Calculated properties

According to r2SCAN+SOC, hexagonal La2O3 (space group P-3m1) (+1.5% axial strain along [1-100] at fixed cross-section) has an energy relative to the unstrained cell of 2.389 meV/atom and a uniaxial stress, positive in tension of 3.057 GPa.